Simulation summary

## Ge(110) with a monolayer of H (one on each outermost Ge atom), etch step (*Ge)(*GeH)Ge(OH)2 + HF(g) → (*Ge)GeF(OH)2 + *GeH2 (HF breaking the Ge-Ge chain bond; once the site has reacted with 1 H2O), computational cell spanning 1.36 nm² in the surface plane
transition-state theory on HSE06-D3(BJ)//r2SCAN+rVV10 with a ωB97M-V cluster correction results
remark: r2SCAN+rVV10 missed its lab check on barriers; a higher saddle may lie on the way
log₁₀ of the barrier-crossing rate (s⁻¹ per free site) from the gas phase at 25 °C and 1 Torr: -19.2
log₁₀ of the barrier-crossing rate (s⁻¹ per free site) from the gas phase at 250 °C and 1 Torr: -9.8
log₁₀ of the barrier-crossing rate (s⁻¹ per free site) from the gas phase at 600 °C and 1 Torr: -4.7
common logarithm of the rate coefficient in s⁻¹ for crossing the barrier from the adsorbed state at 25 °C: -18.0
common logarithm of the rate coefficient in s⁻¹ for crossing the barrier from the adsorbed state at 250 °C: -4.9
common logarithm of the rate coefficient in s⁻¹ for crossing the barrier from the adsorbed state at 600 °C: 2.2

## β-Si<sub>3</sub>N<sub>4</sub>(0001) surface with 6.0 NH<sub>2</sub>/nm² and 6.0 NH/nm², reaction N-H* + ZnMe2 → N-ZnMe* + CH4 (first ligand exchange), calculated in a cell of 1.50 square nanometers
transition-state theory on rev-vdW-DF2//r2SCAN+rVV10 results
remark: r2SCAN+rVV10 missed its lab check on barriers
log10 of the barrier-crossing rate in s⁻¹ per vacant site from the gas phase at 100 °C and 1 Torr: -10.3
log10 of the barrier-crossing rate in s⁻¹ per vacant site from the gas phase at 200 °C and 1 Torr: -7.9
log10 of the barrier-crossing rate in s⁻¹ per vacant site from the gas phase at 300 °C and 1 Torr: -6.3
log10 of the barrier-crossing rate in s⁻¹ per vacant site from the gas phase at 400 °C and 1 Torr: -5.2
common logarithm of the rate coefficient in s⁻¹ for reaction from the adsorbed state at T = 100 °C: -4.0
common logarithm of the rate coefficient in s⁻¹ for reaction from the adsorbed state at T = 200 °C: -0.6

## α-cristobalite SiO<sub>2</sub>(101) surface with 4.9 NH<sub>2</sub> groups per nm², etch step (*O)3Si(NH2) + HCl(g) → (*O)2SiCl(NH2) + *OH (HCl breaking the Si-O back bond), computational cell spanning 1.63 nm² in the surface plane
transition-state theory on HSE06-D3(BJ)//r2SCAN+rVV10 with a ωB97M-V cluster correction results
remark: r2SCAN+rVV10 missed its lab check on barriers; a higher saddle may lie on the way; the surface is metastable, as it has a lower form
log₁₀ of the barrier-crossing rate (s⁻¹ per free site) from the gas phase at 25 °C and 1 Torr: -19.4
log₁₀ of the barrier-crossing rate (s⁻¹ per free site) from the gas phase at 250 °C and 1 Torr: -10.2
log₁₀ of the barrier-crossing rate (s⁻¹ per free site) from the gas phase at 600 °C and 1 Torr: -5.3

## otherwise H-terminated Si(110), reaction GeH4(g) → GeH3* + H* (dissociative adsorption) at two top atoms that face each other across a trough (bare Si and bare Si), cell cross-section 1.25 nm² parallel to the surface
transition-state theory on HSE06-D3(BJ)//r2SCAN+rVV10 results
remark: r2SCAN+rVV10 missed its lab check on barriers; a barrierless path may exist; the saddle may be that of another motion
log10 r (r in s⁻¹ per free site), from the gas phase at 1 Torr and 400 °C: 3.7
log10 r (r in s⁻¹ per free site), from the gas phase at 1 Torr and 600 °C: 3.5
log10 r (r in s⁻¹ per free site), from the gas phase at 1 Torr and 800 °C: 3.5
log10 r (r in s⁻¹ per free site), from the gas phase at 1 Torr and 1000 °C: 3.4